Calculated properties

We ran HSE06 on LiZrIrGe (F-43m) and found that its calculated minimum vertical band gap is 2.757 eV and its directionally averaged hole effective mass (harmonic mean) is 0.589 mₑ.
We ran PBE0 on titanium orthosilicate (F-43m) (-1.5% biaxial strain in the (001) plane) and found that its calculated minimum vertical band gap is 6.763 eV.